First-principles data

DFT-HSE06 gives a substitutional aluminum impurity at the zinc site (4-fold site) in Ba2Au4AgZn3 (space group C222) (1-in-9 replacement) an average DOS within approximately ±0.4 eV of the Fermi level of 0.374 states/eV per atom.

HSE06+D3(BJ) gives a neutral Mo-on-Ta antisite (next to 4 Se and 2 Te) in Ta2Mo2Se7Te (space group Pm) (24-atom cell) an average DOS within approximately ±0.4 eV of the Fermi level of 0.362 states/eV per atom.

DFT-HSE06 gives Y2Cu3Al2 (space group C2/m) an average volume per atom of 18.6 Å^3/atom.

HISS gives a sheet of InGaTe2 (space group P-3m1) (3 layers) (remark: doubtful) an ionization energy of 5.55 eV.

DFT-HSE06 predicts that a substitutional silicon impurity at the carbon site (site 6 of 7) in Ta4Nb2VC7 (space group R3m) (4.76% Si substitution) has an average DOS within approximately ±0.4 eV of the Fermi level of 0.290 states/eV per atom.

MACE-MPA-0 (machine-learned potential) predicts that Ca3SO5 (space group Imm2) has a bulk modulus B0 of 77 GPa.

DFT-HSE06 gives a substitutional cadmium impurity at the zinc site in Mn4ZnN3 (space group P63/mmc) (25% Cd substitution) a total magnetization of the cell of 63.55 Bohr magnetons and a highest spin magnetic moment among all atomic sites of 3.934 Bohr magnetons.

DFT-HSE06 gives a substitutional titanium impurity at the hafnium site in VHf2TaC4 (space group R-3m) (1-in-8 replacement) a substitution energy E_sub of 0.08 eV.

DFT-r2SCAN predicts that a substitutional scandium impurity at the germanium site (7-fold site) in Pt3Ge2 (space group Cmcm) (1-in-12 replacement) has an a-axis lattice constant of 3.480 Å, a unit-cell edge length b of 12.16 Å, a cell parameter along the c axis of 7.714 Å, an average bond length at the dopant site (7 nearest neighbors) of 2.683 Å and a relative change in volume per atom of 0.727 %.

AM05 gives a neutral barium vacancy defect in BaSn2F5I (space group Pmma) (36-atom simulation cell) (remark: doubtful: the moment doesn't fit the electron count, so bands are partly filled on this k-mesh) a total magnetization of the cell of 1.021 Bohr magnetons and a highest spin magnetic moment among all atomic sites of 0.197 Bohr magnetons.

DFT-r2SCAN predicts that Al substituting for In (12-fold site) in YAgIn5 (space group P4/mmm) (3.33% Al) has an a-axis lattice constant of 4.798 Å, a cell parameter along the c axis of 7.423 Å, an average bond length at the dopant site (12 nearest neighbors) of 3.229 Å and a relative change in volume per atom of -0.650 %.

OFR2 predicts that a substitutional lead impurity at the indium site (site 2 of 2) in Ni6In2SnSb (space group P2) (1-in-6 replacement) (remark: doubtful: it includes the strain energy of another functional's geometry) has a substitution energy E_sub of 0.41 eV.